Calculated properties

| formula | system | method | remark | transition level above valence band of amorphous HfO2 (+2/0) [eV] |
|---|---|---|---|---|
| V_O with added S near the a-HfO2/a-SiO2 interface | in the amorphous HfO2, 0.3 Å away from interface 1 | r2SCAN | one site in one model; the glass itself may hold the carrier; includes a wider rearrangement of the stack; the same calculation in HSE06 missed its lab check | 0.79 |